* ordered Ba$_{0.5}$Sr$_{0.5}$AgH$_{3}$ (C2/c): r2SCAN shifted to the HSE06 gap refractive index at long wavelengths 2.33, electronic permittivity 5.43, refractive index at 589 nm 2.58, birefringence at long wavelengths 0.185, birefringence at 589 nm 0.600, onset of direct absorption at 1 per μm 1.50 eV